| crystal | system | functional | remark | result |
|---|---|---|---|---|
| polar o-phase (Pca21) ZrO2 (100) film with 8 layers of metal ions and vacuum on both sides | c-axis polarization, 2 H2O added to each side of the slab, in-plane cell area 26 Å² | one-shot HSE06 on r2SCAN+rVV10 orbitals and geometries | not checked against measurements; sensitive to the arrangement of H; the k-mesh can miss a band edge | energy from the valence band maximum to the vacuum level (average of both surfaces) 7.12 eV; electron affinity referenced to the mean vacuum level of the two surfaces 1.40 eV; calculated VBM–CBM gap (counting any surface states) 5.72 eV |
| a free-standing (110) film of 4 cation layers cut from tetragonal (P42/nmc) HfO2 | indexed on a 3.6 × 3.6 × 5.2 Å cell, bare, held to its symmetry | one-shot HSE06 on r2SCAN+rVV10 orbitals and geometries | this method missed its lab check; keeps its phase only while its symmetry is held; the k-mesh can miss a band edge | ionization energy from the bulk VBM averaged over both surfaces 9.06 eV |
| polar o-phase (Pca21) Hf0.5Zr0.5O2 (001) film with 6 layers of metal ions and vacuum on both sides | polar axis: c, cation order: alternating Hf/Zr planes, cell: 1×2 (53 Å²), positive face: 1 F⁻ added per cell, negative face: 1 O replaced with F per cell | r2SCAN+rVV10 | not checked against measurements; the k-mesh can miss a band edge | ionization energy (IE) of the surface toward which the polarization points 7.67 eV; ionisation energy at the polarisation's negative face 7.76 eV; electron affinity of the positive polar surface 4.14 eV; E_vac − E_CBM at the negative polar face 4.23 eV; calculated VBM–CBM gap (counting any surface states) 3.53 eV |
| unsupported 10-cation-layer slab model of the rutile (P42/mnm) SnO2 (101) surface | unpassivated | one-shot HSE06 on r2SCAN+rVV10 orbitals and geometries | not checked against measurements; the k-mesh can miss a band edge | energy from the valence band maximum to the vacuum level (average of both surfaces) 8.39 eV |
| a free-standing (100) film of 6 cation layers cut from brookite (Pbca) TiO2 | indexed on a 9.2 × 5.4 × 5.1 Å cell, with 1 H2O taken up on each face per 28 Å² cell | r2SCAN+rVV10 | not checked against measurements; sensitive to the arrangement of H; the k-mesh can miss a band edge | energy from the valence band maximum to the vacuum level (average of both surfaces) 7.50 eV; electron affinity referenced to the mean vacuum level of the two surfaces 4.79 eV; calculated VBM–CBM gap (counting any surface states) 2.71 eV |